Calculated properties

crystal; symmetry; case; theory; computed E_gap (HOMO-LUMO) [eV]
nevskite (bismuth monoselenide); P-3m1; Sb incorporated on the Bi sublattice (site 1 of 3), 1 in 18; rev-vdW-DF2; 0.000